HSE06 predicts that TaNi2Si2 in I4/mmm (in the HfNi2Si2 lattice) has a calculated bandgap of 0.00 eV.

r²SCAN gives B4P2AsSb in Amm2 a unit cell dimension a of 3.371 Å, a b-axis lattice constant of 6.753 Å, a c of 9.605 Å, a calculated density of 4.585 g/cm3, an average nearest-neighbour interatomic distance of 2.024 Å and a minimum first-shell coordination distance d_min of Sb of 2.173 Å.

HSE06 predicts that ScTaAl4 in F-43m has a B0 of 126 GPa.

Stillinger-Weber (force field) gives Hg3CdSe2Te2 in Pmm2 a volume of 30.8 Å³ per atom.

r²SCAN gives ZrTiMoN3 in Imm2 a near-Fermi-level density of states (DOS, window half-width ≈ 0.2 eV) of 0.382 states/eV per atom, a direction-averaged Drude plasma frequency of 4.644 eV and a (ρλ)_avg over directions of 11.67 10⁻¹⁶ Ω m².

r²SCAN predicts that Cs2PdH6 in Fm-3m (pressurized to 3 GPa) has a volume of 17.3 Å³ per atom.

As measured, SrSnO3 (perovskite, Pnma) has a density of 6.434 g/cm³ (from unit-cell volume). r²SCAN gives SrSnO3 (strontium tin oxide) in Cmcm a calculated density of 6.381 g/cm3, an average nearest-neighbour interatomic distance of 2.169 Å, a unit cell dimension a of 3.187 Å, a b-axis lattice constant of 10.78 Å, a c of 7.706 Å and an average distance from the Sn site to its 6 nearest neighbors of 2.100 Å.

PBEsol predicts that V2Al3 in C2/m has a bulk resistivity at room temperature of 18.3 μΩ·cm.

SG4 gives Ag2CdGeSeTe3 in Cm (uniaxial strain ∥ [100]: +2%, transverse dimensions constant) an energy relative to the unstrained structure of 2.260 meV/atom and a uniaxial stress (+ tensile, − compressive) of 1.257 GPa.

PBEsol+D3(BJ) predicts that GaAl3As2Sb2 in Cm has a hole conductivity effective mass (directional harmonic mean) of 0.169 m0.

PBEsol gives CdAg6Al in P-6m2 a near-Fermi-level density of states (DOS, window half-width ≈ 0.2 eV) of 0.324 states/eV per atom.

PBEsol predicts that GaAlNSb in R3m (remark: without LO-TO splitting) has a maximum zone-center phonon frequency (no LO-TO splitting) of 691 cm^-1.

PBEsol gives NaInSiO4 in I-4 a heat of formation of -2.11 eV/atom.

PBEsol predicts that PbCd5Te6 in R3 (remark: doubtful) has a direction-averaged optical dielectric constant of 8.876 and an orientationally averaged refractive index in the long-wavelength limit of 2.979.

HSE06 predicts that ZnInNO in Pmc21 has a calculated bandgap of 1.10 eV.

MS-PBEl gives BaSrTe2O8 in R-3 a volume of 18.2 Å³ per atom.